Computed values

With DFT-r2SCAN, we obtain for tetragonal Ca₂LaAl (No. 99) a volume per atom of 35 A^3/atom.
Calculations on C6H7BrN2O2 (Fdd2) with r2SCAN + spin-orbit coupling yield a valence-band spin splitting Δv of 0.00 meV and a conduction-band spin splitting Δc of 0.00 meV.
Calculations on Cs4PoSe (P4/mmm) with r2SCAN shifted to the HSE06 gap + spin-orbit coupling yield a long-wavelength refractive index of 1.97, an ε∞ of 3.87, a RI at 589 nm of 2.18, a Δn(λ → ∞) of 0.015, a refractive-index anisotropy at 589 nm of 0.057 and an E_onset (direct absorption, α = 1/μm) of 2.24 eV.
With DFT-r2SCAN, we obtain for orthorhombic Sc₃PdGaAl₂Ge₂ (No. 38) an enthalpy of formation of -0.8 eV atom⁻¹.